Computed values

According to r²SCAN+rVV10, OsAs2(010) on an In6WO12(11-20) substrate has a work of separation of 1.04 J/m², a shortest distance across of 2.35 Å and an interface dipole of 0.31 eV.
According to r²SCAN+rVV10, lanthanum oxyfluoride (001) on a titanium(10-10) substrate (remark: an idealized interface; this method failed its lab check) has an inverse interface capacitance with frozen ions of -2.9 m²/F and an added equivalent oxide thickness with frozen ions of -1.0 Å.
According to r²SCAN+rVV10, cubic zirconia(110) on an InGaP2(100) [zincblende (110)] substrate has a work of separation of 0.79 J/m², a shortest distance across of 2.10 Å and an interface dipole of -0.85 eV.
According to r²SCAN+rVV10, Sr3SnO(100) on a tetragonal zirconia(001) substrate (remark: this method failed a lab check: work of separation) has a work of separation of 1.74 J/m².